Computed values

According to r²SCAN, an In atom (bonded to 5 O; to 6 O without the defect; 2.48 Å from the defect) at an O vacancy (charge +2; the missing O was bonded to 2 In and 1 Ga; nearest metals In at 2.5 Å, In at 2.6 Å, Ga at 2.6 Å, Ga at 3.2 Å and Zn at 3.2 Å) in a-InGaZnO₄ cooled at a rate of 3 × 10¹² K/s (remark: not checked against measurements; a learned potential made the glass; without the cell's charged background, about 0.2 eV higher per unit of positive charge; with the core hole its sign may differ) has a ΔEB(In 1s, initial state) with respect to the pristine-film In average of 0.55 eV and a change in the atom's initial-state In 1s binding energy on introducing the defect of 0.36 eV.